Simulation summary

Compound  System  Method  Remark  (+1/0) charge transition level above the VBM of InAs [eV]
interstitial H near the HfO2/In-terminated InAs(001) interface  1.3 Å into the InAs from interface 1, the upper cation-terminated (001) face of InAs against HfO2, bonded to 1 O at charge +1, bonded to 1 O at charge -1  TASK  one site in one model; one charge is only metastable; its depth differs with its charge; the same calculation in HSE06 missed its lab check  2.48